[MACE-MPA-0 (machine-learned potential)] Fe1 Mn2 Ni4 Pt1 (P-1): alloy formation enthalpy from the C2/m parent compounds Fe₃PtNi₄ and Mn₃PtNi₄ = -7.508 meV/atom